Computed values

- amorphous InGaZnO4 (cooled at 3 K/ps), O atom (bonded to 2 In and 1 Ga at 1.81 to 2.19 Å), defect-free, quenched sample 2: r2SCAN (remark: such values missed their lab check; a learned potential made the glass) ¹⁷O QCC (C_Q) 4.34 MHz, asymmetry parameter of the nuclear quadrupole interaction 0.54